With r2SCAN with spin-orbit coupling in second variation, we obtain for trigonal TcCs$_2$I$_6$ (P-3m1, #164) a MAE per unit volume K from r2SCAN of 0.03 MJ/m³, a MCA energy per magnetic site at the r²SCAN level of 0.071 meV and an orbital contribution μ$_L$ to the moment of the most magnetic atom in r²SCAN of 0.069 μ_B.